RPBE predicts that diffusion of the pair of substitutional Ti and a vacancy on Rh sites along the Σ5 (310)[001] symmetric tilt grain boundary in CsCl-type RhAl (remark: not checked against measurements) has a migration activation energy Ea,m parallel to [001] of 1.32 eV. r²SCAN+rVV10 on rev-vdW-DF2 geometries gives an ordered monolayer of the thiol C4H10S (R-SH → RS* + ½ H2, R = butyl) on bare (110) surface of NiAl (4.33 molecules/nm², 1 per cell) (remark: this kind of calculation missed its lab check; such changes were mostly too negative) a change in work function after coating (Δφ) of -1.41 eV.